First-principles data

Y2TaNbO8 (Immm, #71) by MACE-MPA-0 (machine-learned potential) -> bulk modulus B0 166 GPa
Zn2SO (P-4m2, #115) by DFT-PBE -> bulk modulus B0 93 GPa
MnNi4 (I4/mmm) by MEAM (force field) -> bulk modulus B0 175 GPa
HgZnSeTe (R3m, #160) by DFT-PBE -> bulk modulus B0 42 GPa